Calculated properties

crystalline WAlN₂ electrode on ZrO₂, with 2 O/nm² at the interface
functional: DFT (r2SCAN)
remark: a learned potential made the glass
work function of the parted electrode: 4.799 eV
unrelaxed work of separation: 4.652 J/m²

Fd-3m SrPd2(110) on F-43m GaN(110)
functional: r²SCAN+rVV10 with HSE06 band edges
remark: this method failed a lab check: a barrier's change between two metals on one substrate
electron barrier: 1.03 eV
hole barrier: 1.97 eV